According to CAM-B3LYP, orthorhombic K₂RbTlCd₂Si₂S₈ (#16) (remark: doubtful: it includes the strain energy of another functional's geometry) has an energy of mixing from KTlCdSiS4 and KRbCdSiS4 in the I222 structure of 0.664 meV/atom.